First-principles data

r2SCAN+rVV10 with HSE06 band edges predicts that a film of CuAu(101) on diamond-type C(001) has an n-type SBH of 4.43 eV.

r2SCAN+rVV10 with HSE06 band edges gives Pm-3m TbZn(100) on R-3c ZnCO3(10-14) (remark: this method failed a lab check: a barrier's change between two metals on one substrate; 4f levels left out) an n-type SBH of 1.24 eV and a p-type SBH of 4.60 eV.

r2SCAN with HSE06 band edges gives LaPd3 on O-terminated diamond(001) (remark: this method failed its lab check) an n-type SBH of 4.32 eV and a p-type SBH of 0.98 eV.

r2SCAN with HSE06 band edges predicts that α-Ga2O3(0001) contacted by ScCu2Ga (remark: this method failed its lab check) has an n-type SBH of 0.02 eV and a p-type SBH of 4.60 eV.

r2SCAN+rVV10 with HSE06 band edges gives P63/mmc AuSn(0001) on Pnma GdScO3(110) (remark: this method failed a lab check: a barrier's change between two metals on one substrate; 4f levels left out) an n-type SBH of 3.24 eV and a p-type SBH of 3.04 eV.

r2SCAN+rVV10 with HSE06 band edges predicts that the PtGe(011)/TiS2(0001) interface (remark: this method failed a lab check: a barrier's change between two metals on one substrate) has an n-type SBH of 0.25 eV and a p-type SBH of 0.36 eV.

r2SCAN+rVV10 with HSE06 band edges gives the NbGa3(001)/HfS2(0001) interface (remark: this method failed a lab check: a barrier's change between two metals on one substrate) an n-type SBH of 0.21 eV and a p-type SBH of 1.64 eV.

r2SCAN+rVV10 with HSE06 band edges gives the LaSb(100)/c-BN(110) interface (remark: this method failed a lab check: a barrier's change between two metals on one substrate) an n-type SBH of 2.18 eV and a p-type SBH of 3.61 eV.

r2SCAN+rVV10 with HSE06 band edges gives a film of Os(0001) on MgTiO3(10−14) an n-type SBH of 1.38 eV.

r2SCAN with HSE06 band edges gives β-Ga2O3(010) contacted by TiS (remark: this method failed its lab check) an n-type SBH of 0.22 eV and a p-type SBH of 3.96 eV.

r2SCAN with HSE06 band edges predicts that diamond(100) contacted by Nb3Ge (remark: this method failed its lab check) has an n-type SBH of 3.62 eV and a p-type SBH of 1.68 eV.

r2SCAN with HSE06 band edges predicts that ZnO(10-10) contacted by Ti4P3 (remark: this method failed its lab check) has an n-type SBH of -0.19 eV and a p-type SBH of 2.69 eV.

r2SCAN with HSE06 band edges predicts that Si(100) contacted by Ti2N (remark: this method failed its lab check) has an n-type SBH of 0.42 eV and a p-type SBH of 0.70 eV.

r2SCAN with hybrid band edges gives the GaN/amorphous Ba2Ga2O5 interface (remark: a learned potential made the glass; this method failed a lab check: barrier for electrons) an electron tunneling barrier of 1.422 eV.

HSE06 hybrid DFT gives interfacial Co occupying the Ti site in the C54-TiSi2(311)/Si(111) contact (at a coverage of 1.3 × 10¹⁴ atoms cm⁻²) (remark: another sort of site lies lower; an idealized interface; the same calculation in r2SCAN failed its lab check) an electron SBH of 0.48 eV and a ΦBp of 0.67 eV.

r2SCAN+rVV10 with HSE06 band edges predicts that the Ni(111)/GaGeTe(0001) interface (remark: this method failed a lab check: a barrier's change between two metals on one substrate) has an n-type SBH of 0.44 eV and a p-type SBH of 0.37 eV.

r2SCAN+rVV10 with HSE06 band edges gives Pm-3m VRh3(110) on F-43m AlSb(110) (remark: this method failed a lab check: a barrier's change between two metals on one substrate) an n-type SBH of 1.01 eV and a p-type SBH of 0.55 eV.

r2SCAN+rVV10 with HSE06 band edges predicts that the YZn(100)/SrSnO3(010) interface (remark: this method failed a lab check: a barrier's change between two metals on one substrate) has an n-type SBH of -0.23 eV and a p-type SBH of 3.81 eV.

r2SCAN+rVV10 with HSE06 band edges gives SnO monolayer in contact with NiSi2(111) (remark: this method failed a lab check: a barrier's change between two contacts, against spectra) an n-type SBH of 1.643 eV and a p-type SBH of 2.346 eV.

r2SCAN+rVV10 with HSE06 band edges predicts that the CuAl2(110)/Cs2S3(110) interface (remark: this method failed a lab check: a barrier's change between two metals on one substrate) has an n-type SBH of 1.91 eV and a p-type SBH of 0.51 eV.

r2SCAN+rVV10 with HSE06 band edges gives Ni(001) on ZnAl2O4(001) (spinel structure) an n-type SBH of 2.67 eV.

r2SCAN+rVV10 with HSE06 band edges gives GaTe monolayer in contact with Os(0001) (remark: this method failed a lab check: a barrier's change between two contacts, against spectra) an n-type SBH of 0.794 eV and a p-type SBH of 1.328 eV.

r2SCAN with HSE06 band edges predicts that AlN(10-10) contacted by MgAg (remark: this method failed its lab check) has an n-type SBH of 2.74 eV and a p-type SBH of 2.87 eV.

r2SCAN with HSE06 band edges gives Ru2Si on 3C-SiC(001) (remark: this method failed its lab check) an n-type SBH of 0.66 eV and a p-type SBH of 1.57 eV.